## aqueous species Ce(SO₄)₂(OH)(H₂O)₃⁻, distorted dodecahedral, singlet, ligand bound by 4 sulfuryl O; ligand, in any protonation state: sulfate
ωB97M-V/SMD//B3LYP-D4 with no outer waters results
lowest Wiberg bond order from Ce to the ligand's sulfuryl O: 0.49
highest Wiberg bond order from Ce to the ligand's sulfuryl O: 0.56
Ce–OH Wiberg bond index: 1.25
smallest Wiberg bond order among the Ce–OH2 bonds: 0.34
largest Ce–water Wiberg bond order: 0.35